Task: estimate the r2SCAN+rVV10 result for a free-standing (010) slab of monoclinic (P21/c) HfO2 with 6 cation layers (adsorbate density 3 H2O/26 Å² on each face) (remark: not checked against measurements).
Answer: mean bond length of O bound to 3 cations (at the surface) 2.09 Å, mean Bader charge of O bound to 3 cations (at the surface) -1.31 e, mean bond length of OH bound to 1 cation (at the surface) 2.05 Å, mean Bader charge of OH bound to 1 cation (at the surface) -0.68 e, mean bond length of OH bound to 2 cations (at the surface) 2.13 Å and mean Bader charge of OH bound to 2 cations (at the surface) -0.67 e

Q: What does transition-state theory on optB88-vdW//r2SCAN+rVV10 give for the reaction N-H* + Mo(MeCp)(CO)2(NO) → N-Mo(CO)2(NO)* + MeCpH (Mo(MeCp)(CO)2(NO) = dicarbonyl(methylcyclopentadienyl)(nitrosyl)molybdenum) at a full inhibitor layer of acetylacetone (enol) (bound by Hacac + NH2* → C5H7O2* + NH3; 3.4 per nm²), less one molecule per cell, on a-Si3N4 with 4.3 NH2/nm² and 4.3 NH/nm² (10 Pa gas pressure, 1.16 nm² cell) (remark: not checked against measurements; an unconfirmed saddle; its edge-sharing tetrahedra may be unusually reactive; one patch of a glass that a learned potential made; the slab has a lower form; with estimated vibrations)?
A: The log10 of the rate constant of the reaction from the adsorbed state in s⁻¹ (250 °C) is -11.3.

Q: What does transition-state theory on optB88-vdW//r2SCAN+rVV10 give for the reaction O-H* + Si2H6 → O-SiH3* + SiH4 on amorphous Si2N2O with 1.7 NH2, 3.4 OH and 3.4 NH per nm² (1.18 nm² cell, gas at 10 Pa) (remark: r2SCAN+rVV10 missed its lab check on sticking probabilities; its edge-sharing tetrahedra may be unusually reactive; one patch of a glass that a learned potential made; the slab has a lower form; with estimated vibrations)?
A: The log10 of the rate constant of the reaction from the adsorbed state in s⁻¹ (250 °C) is -3.9.

Task: estimate the rev-vdW-DF2//r2SCAN+rVV10 result for the reaction O-H* + RuO4 → O-RuO3(OH)* on dried a-SiO2 substrate with strained Si exposed at the surface and free OH at 1.4 groups/nm² (1.45 nm² of surface per supercell) (remark: not checked against measurements; one patch of a glass that a learned potential made; the slab has a lower form).
Answer: reaction energy (from the separated reactants to the adsorbed products) 0.54 eV

Task: estimate the HSE result for N on C's site next to a vacancy of Si in 4H-SiC [P63mc] (4H polytype, charge 0, spin 3/2, on the hexagonal site of C and the quasi-cubic site of Si, about Cs symmetry, nucleus: Si with 4 C at 1.85 to 1.89 Å, 1.85 Å from the atom with the most spin, mean of 4 alike) (remark: a state with opposed spins is lower; not HSE06's ground state; the isotropic part lacks core polarization).
Answer: principal ²⁹Si hyperfine value (smallest in size) 10.4 MHz, principal ²⁹Si hyperfine value (middle in size) 10.8 MHz and principal ²⁹Si hyperfine value (largest in size) 11.4 MHz

Q: What does ωB97M-V//ωB97X-D3(BJ) give for the gas-phase reaction Hf(CH3O)(MeCp)2(CH3) + cyclo[NHSiH2NHSiH2] → Hf(cyclo[NSiH2NHSiH2])(MeCp)2(CH3) + CH3OH (second reactant: a molecular model of a silazane ring of two Si; surface modeled: silicon nitride)?
A: The Eckart tunneling factor at the highest transition state (100 °C) is 1.5, the Eckart tunneling factor at the highest transition state (200 °C) is 1.3, the Eckart tunneling factor at the highest transition state (300 °C) is 1.2 and the Eckart tunneling factor at the highest transition state (400 °C) is 1.2.

Task: estimate the rev-vdW-DF2 result for Ir(cyclo[CCHCHCHCH])(CO)2 on Ir(211).
Answer: net Bader charge on the adsorbate -0.26 e, work function change on adsorption (one adsorbate per 1.82 nm²) -0.21 eV and highest harmonic wavenumber of the adsorbate 3110 cm-1

Task: estimate the PBEsol (partly with r2SCAN force constants) + T-matrix and Boltzmann transport result for Al on Sn's site in rutile SnO2 [P42/mnm] (charge -1, no free-carrier scattering, 1e20 defects/cm³, 300 K, relaxation-time approximation) (remark: the same calculation in r2SCAN missed its lab check on dopants that give free carriers; the defect's scattering is probably a little low).
Answer: phonon frequency (below which 50% of the heat is carried) 2.7 THz and phonon mean free path (below which 50% of the heat is carried) 66 nm

Q: What does detailed balance with unit sticking on rev-vdW-DF2 give for AlH2F on the Al/Ir-terminated (110) surface of IrAl (remark: this method missed its lab check on binding energies; a bond is so stretched that an adsorbate may be little more than its pieces)?
A: The log10 of the desorption rate constant in s⁻¹ (200 °C) is -20.2, the log10 of the desorption rate constant in s⁻¹ (300 °C) is -13.9 and the log10 of the desorption rate constant in s⁻¹ (400 °C) is -9.4.

Q: What does ωB97X-D3(BJ) give for gaseous GaH(NEtMe)⁺ (singlet, cation of: (ethylmethylamido)hydridogallium)?
A: The Hirshfeld charge on the Ga atom is 0.77 e, the Hirshfeld charge on the lone H on the central Ga is 0.00 e and the Hirshfeld charge on the ethylmethylamido ligand is 0.24 e.

Task: estimate the ωB97M-V//ωB97X-D3(BJ) result for the ionizing collision of an electron with a free WOCl4(C2H4) molecule producing WOCl3(C2H4) + Cl⁺ + 2e (remark: not checked against measurements).
Answer: thermochemical threshold energy at 0 K 15.53 eV

Q: What does PBE0-D3(BJ) give for the gas-phase reaction Zr(NMe2)3(OPh) → Zr(NMe2)3 + OPh?
A: The Zr-O distance to the leaving ligand in the reactant is 1.984 Å, the total Wiberg-Mayer bond order to the leaving ligand is 0.78, the relaxed force constant of the bond that breaks is 270 N/m, the Bader charge on the leaving ligand in the reactant is -0.73 e and the electronic dissociation energy to unrelaxed fragments is 458 kJ/mol.

Task: estimate the HSE06 on r2SCAN geometries result for a Zn atom (with a share of the trapped electrons; neighbours O at 1.93, 1.97 and 2.10 Å; nearest metal Zn at 2.44 Å; 2.42 Å from the defect) at interstitial H (charge -1; as a hydroxyl; nearest metals Ga at 2.4 Å, Zn at 2.4 Å, Zn at 2.7 Å, Zn at 3.1 Å and Zn at 3.2 Å) in amorphous Ga-Zn-O with Ga:Zn = 1:1 (remark: such values missed their lab check; a learned potential made the glass; metals trap two of the electrons, and in HSE06 such forms are almost never as stable as charge +1; includes a lasting rearrangement of the glass).
Answer: quadrupole coupling C_Q of ⁶⁷Zn 14.6 MHz and field-gradient asymmetry η 0.33

Task: estimate the a collision-limit estimate on PBE0-D3(BJ) with Lindemann falloff result for the gas-phase reaction MoO2 → MoO + O (remark: not checked against measurements).
Answer: log10 of an upper bound on the rate constant in s⁻¹ (300 °C, in 100 Pa of N2) -44.8

Task: estimate the optB88-vdW//rev-vdW-DF2 result for the reaction N2H4* → 2 NH2* on Ru(0001) precovered with 1.9 acac per nm² (1.59 nm² cell, acac: acetylacetonate) (remark: the same calculation in rev-vdW-DF2 missed its lab check on clean surfaces' barriers; the clean surface's cell may differ in width).
Answer: energy of the transition state less that on the clean surface, both relative to the gas -0.31 eV

Task: estimate the ωB97M-V/C-PCM//B3LYP-D4 result for the aqueous cleavage of the Si-Si bond of SiF-Si under the dimer of a nine-atom cage cut from Si(100) and capped with H (a cluster model of silicon) by water (+3 explicit H2O, pure H2O, direct, no adduct) (remark: this method missed its lab check; a structure keeps a stray imaginary mode; the vibrations don't confirm a saddle; a lower path may exist).
Answer: Gibbs energy barrier at 25 °C (largest rise from the reactants or any minimum reached first) 109.5 kJ/mol and log10 of the Eyring rate per bond in s⁻¹ (25 °C, in pure water) -6.4